Computed values

Compound  Space group  System  Theory  Remark  Result
amorphous InGaZnO_x (In/Ga/Zn molar ratio 2/1/1)  -  O atom (neighbours Ga at 1.84 Å (which has 3 O), In at 2.13 Å (6 O), In at 2.15 Å (6 O); 3.07 Å from the defect) at an O vacancy (charge 0; the missing O was bonded to 1 In, 1 Ga and 1 Zn; nearest metals Zn at 1.5 Å, Ga at 1.7 Å, In at 2.1 Å, Ga at 2.9 Å and Zn at 3.5 Å), broadening of 1 eV, energy axis shifted so the ZnO peak matches experiment  r2SCAN with half a core hole  such values missed their lab check; a learned potential made the glass  onset of the O K-edge absorption (where the cross-section reaches 0.25 Mb) 531.26 eV; centroid of the O K-edge absorption (over 528 to 548 eV) 538.83 eV; peak energy of the O K-edge absorption (1st of 4 peaks) 533.1 eV; peak energy of the O K-edge absorption (2nd of 4 peaks) 535.9 eV; peak energy of the O K-edge absorption (3rd of 4 peaks) 538.7 eV; peak energy of the O K-edge absorption (4th of 4 peaks) 545.1 eV
cubic germanium  Fd-3m, cubic  Tl on Ge's site at the coherent twin boundary on (111), -1 charge state, referenced to the corresponding site in the bulk  PBEsol on rescaled r2SCAN geometries (VASP)  not checked against measurements  site energy (1.2 Å from the fault's middle, in hexagonal stacking) -0.024 eV; site energy (2.1 Å from the fault's middle, in cubic stacking) 0.012 eV
gaseous Ti(C12H23P)2Cl4 (C12H23P has SMILES C1CCC(PC2CCCCC2)CC1)  -  from the crystal with space group P21/c, 2 formula units per primitive cell  rev-vdW-DF2  -  dipole moment 0.99 D; mean Ti-Cl bond length 2.298 Å; mean Ti-P bond length 2.649 Å
alpha-Al2O3  R-3c  Si on Al's site, charge +1, no free-carrier scattering, averaged over directions  HSE06 (partly with r2SCAN force constants) + T-matrix and Boltzmann transport  the same calculation in r2SCAN missed its lab check on dopants that give free carriers; the defect's scattering is probably a little low  threshold defect concentration (lowering the lattice thermal conductivity at 300 K by 10%) 3.4e+20 cm⁻³
low quartz (silica)  -  interstitial sulfur atom (Sᵢ), lowest-energy state along the hop path  HSE06  a rival form or path lies close; not checked against measurements  relaxation volume (charge 0) 41.1 Å³
gaseous PtOCl  -  name: chlorooxoplatinum  binary-encounter-Bethe (BEB) theory on Hartree-Fock orbitals with an ωB97M-V threshold  not checked against measurements; its ionization threshold is unsure; Hartree-Fock's electronic state may differ from DFT's; a ground state's spin is unsure; spin-contaminated  peak total electron-impact ionization cross section 9.26 Å²; electron energy at the peak of the ionization cross section 82 eV
amorphous HfO₂ with 6.7×10¹⁴ OH/cm²  -  reaction [C2H5S]* + Hf(NMe2)4 → NMe2* + [C2H5S]Hf(NMe2)3 (Hf(NMe2)4 = tetrakis(dimethylamido)hafnium) at a full inhibitor layer of ethanethiol (bound by EtSH + OH* → C2H5S* + H2O; 3.3 per nm²), supercell area of 1.19 nm²  optB88-vdW//r2SCAN+rVV10  not checked against measurements; from a constrained structure, not a true saddle; one patch of a glass that a learned potential made; the products lie above the transition state  transition-state energy (relative to the separated reactants) -0.35 eV
isolated neutral Na–Ti diatomic system  -  zero of energy at infinitely separated atoms, lowest electronic state obtained  scalar-relativistic r2SCAN  not checked against measurements; r2SCAN's free Ti atom has a configuration that isn't the lowest in CCSD(T)  interaction energy (1.3 Å apart) 17.19 eV; interaction energy (1.4 Å apart) 11.32 eV; interaction energy (1.5 Å apart) 7.554 eV; interaction energy (1.6 Å apart) 5.128 eV; interaction energy (1.8 Å apart) 2.444 eV; interaction energy (2 Å apart) 1.103 eV
[MoO₂(C₂H₃O₂)(C₂H₄O₂)(OH)(H₂O)] in aqueous solution  -  distorted octahedral, singlet, ligand bound by 2 carboxyl O, protonated at carboxyl O; ligand, in any protonation state: acetate  ωB97M-V/SMD//B3LYP-D4 with no outer waters  -  HOMO energy -10.495 eV; LUMO energy (may be a diffuse state) -0.281 eV; continuum solvation energy -134.2 kJ/mol; dipole moment 15.22 D
adsorbed CCHCHCHC on the Ru/Si-terminated (110) surface of CsCl-type RuSi  -  -  RPBE//rev-vdW-DF2  the same calculation in rev-vdW-DF2 missed its lab check  formation energy (against CH4(g) and H2(g)) 8.25 eV
decomposition of surface-bound CH₃I to surface-bound CH₃ and iodine adatom on Rh(111)  -  -  harmonic transition-state theory on r2SCAN+rVV10//rev-vdW-DF2  the same calculation in rev-vdW-DF2 missed its lab check on barriers; the slab's lower magnetic state isn't used  log10 of the forward rate constant in s⁻¹ (200 °C) 8.9; log10 of the forward rate constant in s⁻¹ (300 °C) 9.5; log10 of the forward rate constant in s⁻¹ (400 °C) 9.9; log10 of the backward rate constant in s⁻¹ (300 °C, per site at unit coverages) -4.4; log10 of the reaction probability per collision from the gas (300 °C) 0.0
amorphous InGaZnO₄ (a-InGaZnO₄)  -  O atom (bonded to 3 In; 3.11 Å from the defect) (the lower in coupling of 2 such) at an O vacancy holding one H (charge -1; as H on metal; the missing O was bonded to 1 In, 1 Ga and 1 Zn; nearest metals In at 1.5 Å, Ga at 1.6 Å, Ga at 2.6 Å, Ga at 3.5 Å and Ga at 3.6 Å)  LAK on r2SCAN geometries  such values missed their lab check; a learned potential made the glass; the structure isn't a minimum in HSE06; metals trap two of the electrons, and in HSE06 such forms are almost never as stable as charge +1  quadrupole coupling C_Q of ¹⁷O 4.39 MHz
P21/c monoclinic Hf₀.₅Zr₀.₅O₂ with 12.5% Y and 6.25% Ce cation-site substitution and 3.12% compensating O-site vacancies  -  relaxed lattice parameters and positions (zero stress), one Hf₁₃Zr₁₃Y₄Ce₂O₆₂ SQS, no configurational averaging  r2SCAN+rVV10  the monoclinic phase is strongly distorted  effective coordination number of Ce 7.1; mean bond length of Ce 2.299 Å; effective coordination number of O 3.3; mean bond length of O 2.147 Å
wurtzite AlN with 16.7% B on the cation sublattice  -  (0001) film, biaxial strain ε = +2%, one Al₄₀B₈N₄₈ quasirandom cell, no domain walls  r2SCAN  not checked against measurements  elastic constant C11 370 GPa; elastic constant C12 119 GPa; elastic constant C13 113 GPa; elastic constant C33 355 GPa; elastic constant C44 128 GPa
the gas-phase dissociative electron attachment e⁻ + CH → C⁻ + H  -  -  CCSD(T)//ωB97X-D3(BJ)  not checked against measurements  thermochemical threshold energy at 0 K 2.18 eV
antipolar Pbca-ZrO₂ with 3.12% of the host cations replaced by barium and 1.56% of the oxygen sites left vacant to compensate  -  in-plane cell vectors of the polar phase's (111) plane scaled by 0% biaxial strain, own orientation of lowest energy, one special quasi-random Zr₃₁BaO₆₃ cell  r2SCAN+rVV10  -  effective coordination number of Ba 7.2; mean bond length of Ba 2.619 Å; effective coordination number of Zr 6.7; mean bond length of Zr 2.148 Å; effective coordination number of O 3.3; mean bond length of O 2.147 Å
ThSi2-type BaGe2  I41/amd  r2SCAN structure  r2SCAN + SOC  -  product ρλ of resistivity and mean free path (constant mean free path, along a) 28.5 ×10⁻¹⁶ Ω m²; product ρλ of resistivity and mean free path (constant mean free path, along c) 45.1 ×10⁻¹⁶ Ω m²; product ρλ of resistivity and mean free path (constant mean free path, from the conductivity's mean over directions) 32.4 ×10⁻¹⁶ Ω m²
wurtzite gallium nitride  P6₃mc, hexagonal  tin-for-gallium substitution neighboring the gallium vacancy (Sn_Ga–V_Ga), overall spin moment 3 μB when the defect charge is +1, 2 μB when it is 0  r2SCAN  the spin is unsure  mass-weighted displacement ΔQ between the charge states (+1/0) 1.65 amu^½ Å; largest displacement of an atom between the charge states (+1/0) 0.12 Å
inward transport of atomic oxygen at the silicon-terminated (111) facet of TiSi₂ in the C54 structure  -  axes a < b < c, 1.5 O atoms/nm², from its most stable site on the surface to that up to 2.15 Å deep  rev-vdW-DF2  not checked against measurements; the clean surface is partly reconstructed  overall barrier (without zero-point energy) 1.75 eV; zero-point correction to the barrier -0.02 eV; rate prefactor (300 °C) 4.3e+12 s⁻¹
zinc-blende Si₀.₅Ge₀.₅  F-43m, cubic  interstitial copper atom (Cuᵢ), chemically ordered alloy, most stable configuration at every charge state  HSE06  not checked against measurements  transition level above the valence band top at a hydrostatic volume change of -1.5% (+1/0) 0.911 eV; transition level above the valence band top at a hydrostatic volume change of +1.5% (+1/0) 0.917 eV; transition level above the valence band top at -2% biaxial strain in the (001) plane (+1/0) 0.779 eV; transition level above the valence band top at +2% biaxial strain in the (001) plane (+1/0) 0.712 eV; transition level above the valence band top at -1% strain under uniaxial stress along [110] (+1/0) 0.838 eV; transition level above the valence band top at +1% strain under uniaxial stress along [110] (+1/0) 0.869 eV
pristine W(110)  -  inhibitor layer of (diethylamino)trimethylsilane (bound by SiMe3(NEt2) → SiC7H18N* + ½ H2), supercell area of 1.48 nm²  RPBE//r2SCAN+rVV10  r2SCAN+rVV10 missed its lab check on layers' densities and losses; its electronic state is in doubt  reaction energy per added molecule (from 2 to 2.7 per nm²) 1.59 eV
CF on H-covered Ru(0001) (θ_H = 1 ML, fcc hollows)  -  molecularly adsorbed at 0.99 per nm²  r2SCAN+rVV10  at best metastable, as a reacted form is lower in r2SCAN+rVV10; a bond of the surface opens  shortest bond from adsorbate C to surface Ru 2.00 Å; largest change in C-F bond length on adsorption 0.043 Å
IrSi  Pnma  N trapped at a vacancy of Ir, N next to 3 Si and 1 Ir  PBEsol on rescaled r2SCAN geometries  not checked against measurements  binding energy of interstitial N to the vacancy (positive if they attract, without zero-point energy) 1.78 eV; binding energy of interstitial N to the vacancy (positive if they attract, with zero-point energy from r2SCAN) 1.79 eV
decomposition of surface-bound CH₃CH₂C(O)CHCCHCH to surface-bound CH₃CH₂C(O)CHCCHC and hydrogen adatom on Ir(211)  -  -  rev-vdW-DF2  not checked against measurements  reaction energy (each species adsorbed separately) -0.28 eV